{"formula": "cristobalite-type PNO", "sg": "I2₁2₁2₁", "case": "(010)-plane biaxial strain: +2%", "xc": "PBEsol", "remark": "without LO-TO splitting", "maximum zone-center phonon frequency (no LO-TO splitting) [cm⁻¹]": 1270}
{"formula": "SrRuP", "sg": "P4/nmm", "case": "(001)-plane biaxial strain: -1.6%", "xc": "SevenNet-0 (machine-learned potential)", "remark": "without LO-TO splitting", "maximum zone-center phonon frequency (no LO-TO splitting) [cm⁻¹]": 353}